At the hybrid DFT (HSE06) level, AlGa₂NO₇ (Cm) shows a calculated band gap of 4.3 eV. According to DFT (PBEsol), FrLuSe₂ (R3̄m) ((101̄0) plane strained biaxially by -0.8%) has a lowest optical phonon at the zone centre (negative if imaginary) of 46.33 cm⁻¹, a mean electronic relative permittivity of 6.293 and a long-wavelength refractive index (mean over directions) of 2.509. According to DFT-LDA, TaWV₂S₈ (Pmm2) (remark: doubtful: it includes the strain energy of another functional's geometry) has an energy of formation of -1.1 eV per atom. According to PBE0, SiH (R-3m) has a calculated band gap of 3.6 eV. According to DFT (r2SCAN), Cd₂Zn₃S₂Se₃ (Imm2) ((001) plane strained biaxially by +1%) has an energy relative to the unstrained cell of 0.956 meV/atom and a mean in-plane stress, positive in tension of 0.642 GPa. At the DFT-LDA level, Hf3Zn2In (P4/mmm) (remark: doubtful: it includes the strain energy of another functional's geometry) shows an energy of formation of -0.2 eV per atom. According to DFT (PBEsol), NaLiTiF₆ (P312) has a lowest optical phonon at the zone centre (negative if imaginary) of 87.58 cm⁻¹, a mean electronic relative permittivity of 2.395, a long-wavelength refractive index (mean over directions) of 1.548 and a birefringence (extraordinary less ordinary index) of 0.020. According to hybrid DFT (HSE06), Sr₂CoZnO₂Se₂ (P3m1) (uniaxial strain ∥ [112̄0]: -0.5%) (remark: not the ground state) has a largest spin moment on one atom of 2.464 μB, an energy relative to the unstrained cell of 0.134 meV/atom and a uniaxial stress, positive in tension of -0.417 GPa. According to TPSS, AlB2-type ZrB2 (P6/mmm) (+6.75% shear strain between [11-20] and [1-100]) has a density of states within about 0.2 eV of the Fermi level of 0.099 states/eV per atom, an energy relative to the unstrained cell of 38.31 meV/atom and a shear stress of 17.62 GPa. According to GW (G0W0 from HSE06), Pb₃Sc₄O₉ (R3̄) (constrained to the Ba₃Sc₄O₉ lattice) has a calculated band gap of 3.4 eV. At the PET-OMAD-S (machine-learned potential) level, MgPb3S2Se2 (R-3m) (remark: without LO-TO splitting) shows a top optical phonon of 254 cm⁻¹. According to DFT (r2SCAN), Si₄C₃Ge (I4̄2m) (uniaxial strain ∥ [110]: -0.5%) (remark: without LO-TO splitting) has a top optical phonon of 735 cm⁻¹. According to DFT (PBEsol), rutile SnO₂ (P4₂/mnm) has a bulk modulus of 190 GPa. When SnO2 (P42/mnm) is measured, the bulk modulus is 212.3 GPa (adiabatic). At the DFT (PBEsol) level, La2MgZnN (P4/mmm) shows a volume of 22 Å³ per atom. At the DFT (r2SCAN) level, MAX-phase Ti₂CGe ((101̄0) plane strained biaxially by +1.5%) shows a lattice constant c of 13.09 Å, a density of 5.516 g/cm³, a mean distance to the nearest neighbour of 2.277 Å, a shortest distance from C to its first shell of neighbours of 2.115 Å, a longest distance from C to its first shell of neighbours of 2.139 Å and a strain normal to the (10-10) plane of -0.875 %. Experimentally, unstrained Ti2CGe (H-phase, hexagonal, P63/mmc) has a density of 5.64 g/cm³ (X-ray). Experimentally, unstrained Ti2CGe (P63/mmc) has a = 3.078, c = 12.934 Å (298 K). According to Stillinger-Weber (force field), Zn₅SSe₄ (I4̄) has a shear modulus (Hill average) of 30.35 GPa, a Young's modulus (Hill average) of 79.89 GPa, an elastic constant C11 of 109.1 GPa, an elastic constant C12 of 52.59 GPa, an elastic constant C13 of 55.84 GPa and an elastic constant C33 of 104.5 GPa. At the DFT-LDA level, TiSTe (P3m1) shows a density of states within about 0.2 eV of the Fermi level of 0.520 states/eV per atom. At the DFT (PBEsol) level, TaWCo6 (P4/mmm) shows an elastic constant C33 of 450.8 GPa, an elastic constant C44 of 201.0 GPa, a Poisson's ratio (Hill average) of 0.262, a longitudinal speed of sound in a polycrystal of 6.234 km/s, a transverse speed of sound in a polycrystal of 3.542 km/s and an elastic Debye temperature of 521.4 K. At the hybrid DFT (HSE06) level, InGa5PAs5 (Pmm2) shows a calculated band gap of 1.2 eV. At the DFT-LDA level, ZnHOF (Pmn2₁) (remark: doubtful: it includes the strain energy of another functional's geometry) shows an energy of formation of -1.9 eV per atom. At the PBEsol+DMFT level, CrCo₂GaC (P4/mmm) shows a largest lasting moment of a d shell in the paramagnet of 1.126 μB and a largest instantaneous moment of a d shell of 2.205 μB. At the PET-OMat-S (machine-learned potential) level, Nb5Mo3 (Pmm2) shows a bulk modulus of 199 GPa. At the hybrid DFT (HSE06) level, Si2Ge3C (Imm2) (+1% biaxial strain in the (001) plane, other dimensions held) (remark: doubtful) shows a calculated smallest direct gap of 0.598 eV. According to HISS, ScLaPt2Al2 (P-3m1) has a density of states within about 0.2 eV of the Fermi level of 0.474 states/eV per atom.